Calculated properties

HSE06 predicts that an O vacancy with Mg in place of Hf beside it near the interface of amorphous HfO2 on amorphous In2O3 (0.6 Å into the amorphous In2O3 from interface 1) (remark: one site in one model; shallow levels aren't counted; a nearby site is lower; a lower state of another sort isn't counted) has an equilibrium charge state for E_F = E_VBM of a-In2O3 of 2 e and a thermodynamically stable charge state for E_F at the a-In2O3 CBM of 0.00 e.